Calculated properties

crystal, symmetry, functional, remark, formation energy referenced to the P6̄2m phases of Ti₂Si and Ti₂C [meV/atom]
Ti₆SiC₂, P6̄, revTPSS, doubtful: it includes the strain energy of another functional's geometry, -22.43